[r2SCAN] Cd2SbP2I (C2/c): r²SCAN bandgap excluding SOC = 1.62 eV